DFT results

When indium-site rhodium in In3AlAs4 [P-43m] (alloy with ordered site occupancies) is calculated with HSE06, the d_min(Rh–As), q = -1 is 2.46 Å and the Rh off-site displacement, q = -1 is 0.00 Å. When a Zn atom (with a share of the trapped electrons; neighbours O at 2.03, 2.16 and 2.42 Å; nearest metal Zn at 2.44 Å; 2.08 Å from the defect) at an O vacancy holding one H (charge -1; as H on metal; the missing O was bonded to 1 Ga and 3 Zn; nearest metals Ga at 1.8 Å, Zn at 2.1 Å, Zn at 2.2 Å, Zn at 2.8 Å and Zn at 3.2 Å) in a-GaZnO (Ga:Zn = 1:2) is calculated with r2SCAN (remark: such values missed their lab check; a learned potential made the glass; metals trap two of the electrons, and in HSE06 such forms are almost never as stable as charge +1; the sign means little, as η is near 1), the C_Q (e²qQ/h) of ⁶⁷Zn is 34.1 MHz and the EFG asymmetry parameter η is 0.97. When hydrogen diffusion along the (10-11)[1-210] symmetric tilt grain boundary in hexagonal close-packed titanium is calculated with RPBE (remark: the same calculation in r2SCAN missed its lab check), the total activation energy for diffusion along [1-210] is 0.37 eV, the total activation energy for diffusion along [10-1-2] is 0.51 eV, the activation energy in the easiest direction minus the bulk value is -0.10 eV and the Qgb,min − Q_bulk + E_seg is -0.19 eV. When La on Zr's site next to N on O's site in monoclinic ZrO2 [P21/c] (charge +3, spin 1/2, on the O site with 3 Zr at a mean 2.09 Å, about C1 symmetry, nucleus: O with 4 Zr at 2.11 to 2.29 Å, 2.56 Å from the atom with the most spin) is calculated with PBEsol on HSE06 geometries, the isotropic ¹⁷O hyperfine constant A_iso is -9.13 MHz, the A_dip(¹⁷O) (A∥ = A_iso + 2A_dip) is -3.28 MHz, the ¹⁷O NQCC is -0.86 MHz and the local spin population from Voronoi analysis is 0.020 electrons. We ran r2SCAN on an ordered alloy with indium at a site fraction x = 1/16 on the tungsten sublattice of W (tungsten) [Im-3m] (charge-neutral W15In cell with Pm-3m symmetry, uniaxial tensile loading along [100], all other stress components relaxed to zero) and found that its lateral strain ε_lat parallel to [010] at 1% axial extension is -0.3 %, its lateral strain ε_lat parallel to [010] at 2.5% axial extension is -0.7 %, its lateral strain ε_lat parallel to [010] at 5% axial extension is -1.4 %, its lateral strain ε_lat parallel to [010] at 7.5% axial extension is -2.2 %, its lateral strain ε_lat parallel to [010] at 10% axial extension is -3.0 % and its lateral strain ε_lat parallel to [010] at 12.5% axial extension is -3.9 %. We ran r2SCAN on r2SCAN+rVV10 geometries on one Kr atom in amorphous phase of Al2SiO5 (at one cell's bottleneck, in a ring of 3 Al, 3 Si and 6 O atoms, centred 2.19 Å from the nearest atom of the undisturbed glass, closest contact Kr to O 2.56 Å) (remark: not checked against measurements; a learned potential made the glass; bonds of the glass change) and found that its activation energy of permeability (peak of the lowest-barrier path across the glass, gas-phase reference) is 3.91 eV. We ran r2SCAN on HSE06 geometries on magnesium-site sodium complexed with an oxygen vacancy defect in MgO (magnesia) (charge 0, spin 1/2, about C4v symmetry, nucleus: O with 6 Mg at 2.09 to 2.11 Å, 4.66 Å from the atom with the most spin, mean of 4 alike) and found that its ¹⁷O NQCC is -0.05 MHz and its local spin population from Voronoi analysis is 0.001 electrons. When Al(C2H5)2F adsorbed on Al/Ru-terminated RuAl(110) is calculated with rev-vdW-DF2 (remark: this method missed its lab check), the adsorption energy, with more negative values meaning stronger binding is -2.05 eV and the formation energy ΔEf with respect to solid aluminum and gaseous CH4, HF and H2 is -0.53 eV. We ran r2SCAN-D4/SMD//B3LYP-D4 with 12 explicit outer waters on the aqueous acid–base equilibrium [As(C2H3O2)(OH)2] ⇌ H⁺ + [AsO(C2H3O2)(OH)]⁻ (ligand, in any protonation state: acetate) (remark: the same calculation in ωB97M-V/SMD missed its lab check; the method's mean absolute error on like measurements is 2.6 log units) and found that its acid dissociation exponent at 25 °C is 6.5. We ran r2SCAN+rVV10 on the reaction O-H* + InMe3 → O-InMe2* + CH4 (first ligand exchange) on β-Si3N4(0001) slab with 6.0 OH and 6.0 NH surface sites per nm² (A_cell = 1.50 nm²) and found that its outward dipole moment of the cell at the transition state relative to the unreacted surface is 0.48 e Å and its outward dipole moment change Δμ per cell after the reaction step, relative to the surface before it, excluding any gas-phase product is 0.72 e Å. When Pca2₁ Hf0.5Zr0.5O2 with 3.12% La on cation sites and 1.56% H on anion sites (cell and ions relaxed to zero stress, single Zr16Hf15LaO63H SQS cell) is calculated with LDA, the average clamped static dielectric constant is 23.0, the static dielectric constant along the long a axis at fixed strain is 20.2, the strain-clamped static dielectric constant εbb is 25.0 and the κ along the polar axis c (static, fixed strain) is 23.7. When one Ar atom in amorphous phase of Ta3N5 (solute at rest in its lowest-energy site in one amorphous cell, centred 2.13 Å from the nearest atom of the solute-free host, minimum solute–host separation r(Ar–N) = 2.63 Å) is calculated with r2SCAN+rVV10 (remark: a learned potential made the glass), the highest harmonic frequency of the guest (host atoms fixed) is 250 cm-1, the harmonic wavenumber ν̃ of the 2nd highest guest mode in a rigid glass matrix is 150 cm-1 and the 3rd highest guest harmonic frequency in the frozen-host approximation is 90 cm-1. When iridium-site cadmium in IrSi (iridium monosilicide) [Pnma] (chemical-potential range limited by precipitation of the pure elements or by vacancies forming spontaneously, without other compounds as competing phases) is calculated with optB86b-vdW on r2SCAN geometries (remark: not checked against measurements), the dissolution energy of Cd from bulk Cd (Ir-rich) is 1.62 eV and the dissolution energy of Cd from bulk Cd (Si-rich) is 0.32 eV. We ran RPBE on r2SCAN+rVV10 geometries on one Re atom on free-standing monolayer 1H-MoS2 with Nb in place of one Mo (remark: not checked against measurements; assumes that the spin changes freely; a lower state that displaces an atom of the sheet isn't counted) and found that its penetration barrier through the sheet from the most stable site is 3.10 eV. We ran r2SCAN + T-matrix on interstitial B in wurtzite GaN [P63mc] (charge +1) (remark: not checked against measurements; the defect's scattering is probably a little low; a charged defect's resonance can depend on the cell's size) and found that its first (lowest) phonon-scattering resonance frequency, from phase shifts, whether sharp or broad is 4.0 THz. When an O atom (bonded to 2 In and 2 Zn; 3.30 Å from the defect) at interstitial H (charge -1; as H on metal; nearest metals Zn at 1.7 Å, Zn at 1.8 Å, Zn at 2.4 Å, Zn at 3.0 Å and Zn at 3.3 Å) in a-InZnO (In:Zn = 1:3) is calculated with LAK on r2SCAN geometries (remark: such values missed their lab check; a learned potential made the glass; it may ionize in a larger cell; usually not the lowest form at this charge), the C_Q(¹⁷O) is 2.02 MHz.